First-principles data

## ordered NaAgGa$_{0.25}$Al$_{1.75}$O$_{4}$ (P1), $\mathrm{Be_{Al}}$
derived from HSE06, and from the study of a defect (r2SCAN, against HSE06's band edges, with one trapped carrier's self-interaction removed) results
distance of the dopant's acceptor level from the nearer band edge: 1.54 eV

## Nb$_{10}$ZnAl$_{4}$ intermetallic (P4$_{2}$/mnm), (110) surface
DFT-r2SCAN results
surface energy: 2.30 J/m2